{"formula": "SiH3Cl adsorbed on Si-terminated PtSi(011) (axes b < a < c) precovered with 17.7 Pt per nm²", "case": "1.58 nm² cell", "xc": "r²SCAN+rVV10//rev-vdW-DF2", "remark": "the same calculation in rev-vdW-DF2 missed its lab check on clean surfaces; an adsorbed state may be short-lived; it may split as it lands; it binds differently on the clean surface", "ΔΔE_ads vs. clean surface (positive = weaker binding) [eV]": -0.33}
{"formula": "atomic oxygen adsorbed on the Rh(211) surface with 1.7 preadsorbed acetylacetonate ligands per nm²", "case": "1.78 nm² cell, acac: acetylacetonate", "xc": "r²SCAN+rVV10//rev-vdW-DF2", "remark": "the same calculation in rev-vdW-DF2 missed its lab check on clean surfaces; the slab's lower magnetic state isn't used; the clean surface's cell may differ in width", "ΔΔE_ads vs. clean surface (positive = weaker binding) [eV]": -0.01}
{"formula": "N₂/Ru(0001) precovered with hfac at a density of 1.3 nm⁻²", "case": "1.59 nm² cell, hfac: hexafluoroacetylacetonate", "xc": "optB88-vdW//rev-vdW-DF2", "remark": "the same calculation in rev-vdW-DF2 missed its lab check on clean surfaces; the clean surface's cell may differ in width", "ΔΔE_ads vs. clean surface (positive = weaker binding) [eV]": -0.07}
{"formula": "CH₃CH₂OH on acac-precovered Ir(111) (3.1 acac/nm²)", "case": "1.61 nm² cell, acac: acetylacetonate", "xc": "r²SCAN+rVV10//rev-vdW-DF2", "remark": "the same calculation in rev-vdW-DF2 missed its lab check on clean surfaces; the layer has a lower arrangement that the search missed; the search may have missed a lower arrangement of the layer; the clean surface's cell may differ in width", "ΔΔE_ads vs. clean surface (positive = weaker binding) [eV]": 0.27}
{"formula": "Al(CH3CH(CH2)CH3)3 adsorbed on Al/Sc-terminated Al3Sc(111) precovered with 6.9 Br per nm²", "case": "slab cell with a surface area of 2.03 nm²", "xc": "rev-vdW-DF2", "remark": "this method missed its lab check on clean surfaces; it binds differently on the clean surface", "ΔΔE_ads vs. clean surface (positive = weaker binding) [eV]": 0.80}
{"formula": "Co(CO)₃(NO)/CoAl(110) adsorption system (Al/Co-terminated, 4.4 CH₃/nm² preadsorbed)", "case": "slab cell with a surface area of 0.91 nm²", "xc": "RPBE//rev-vdW-DF2", "remark": "the same calculation in rev-vdW-DF2 missed its lab check on clean surfaces; the layer rearranges into a higher form than its reference, and a lower one may exist; an adsorbed state may be short-lived", "ΔΔE_ads vs. clean surface (positive = weaker binding) [eV]": 0.67}
{"formula": "HCHO adsorbed on Mo(110) precovered with 2.9 (CH3)3CN per nm²", "case": "1.75 nm² cell", "xc": "RPBE//rev-vdW-DF2", "remark": "the same calculation in rev-vdW-DF2 missed its lab check on clean surfaces; the clean surface's cell may differ in width", "ΔΔE_ads vs. clean surface (positive = weaker binding) [eV]": 0.49}
{"formula": "CCHCHCHCC adsorbed on the Si-terminated (112) surface of tetragonal WSi₂ precovered with Si at 14.5 nm⁻²", "case": "slab cell with a surface area of 1.24 nm²", "xc": "optB88-vdW//rev-vdW-DF2", "remark": "the same calculation in rev-vdW-DF2 missed its lab check on clean surfaces; the surface itself rearranges; the layer rearranges into a higher form than its reference, and a lower one may exist; the search may have missed a lower arrangement of the layer; the clean surface was searched harder than the layer", "ΔΔE_ads vs. clean surface (positive = weaker binding) [eV]": -0.06}
{"formula": "SiH4 adsorbed on Si-terminated tetragonal MoSi2(112) precovered with 3.6 (Cp) per nm²", "case": "slab cell with a surface area of 1.65 nm²", "xc": "optB88-vdW//rev-vdW-DF2", "remark": "the same calculation in rev-vdW-DF2 missed its lab check on clean surfaces; the search may have missed a lower arrangement of the layer; the clean surface's cell may differ in width", "ΔΔE_ads vs. clean surface (positive = weaker binding) [eV]": -0.02}
{"formula": "adsorbed SiHCl₃ on iPr-dad-precovered (0.6 nm⁻²) Ni/Si-terminated NiSi(111)", "case": "1.54 nm² cell, iPr-dad: 1,4-diisopropyl-1,4-diazabutadiene", "xc": "optB88-vdW//rev-vdW-DF2", "remark": "the same calculation in rev-vdW-DF2 missed its lab check on clean surfaces; the clean surface's cell may differ in width", "ΔΔE_ads vs. clean surface (positive = weaker binding) [eV]": -0.15}
{"formula": "IrF6 adsorbed on Si-terminated IrSi(011) (axes b < a < c) precovered with 10.2 H per nm²", "case": "1.57 nm² cell", "xc": "optB88-vdW//rev-vdW-DF2", "remark": "the same calculation in rev-vdW-DF2 missed its lab check on clean surfaces; it may split as it lands", "ΔΔE_ads vs. clean surface (positive = weaker binding) [eV]": 0.53}